First-principles data

Ti substituting for Al at the Σ5 (210)[001] symmetric tilt grain boundary in CsCl-type NiAl, 2.73 solute atoms per nm² | r2SCAN meta-GGA | minimum Ti-Ni distance: 2.45 Å | minimum Ti-Al distance: 2.87 Å | Bader charge on the titanium solute: 1.37 e | segregation-induced normal expansion of the grain boundary, relative to the undecorated boundary: 0.01 Å